Calculated properties

rev-vdW-DF2 predicts that the reaction N2H4* → NH2NH* + H* on Mo(110) precovered with 6.2 Br per nm² (1.12 nm² cell) (remark: this method missed its lab check on clean surfaces' barriers; any barrier to entering the layer is left out) has an E_TS − E(gas-phase reactant) of -0.77 eV.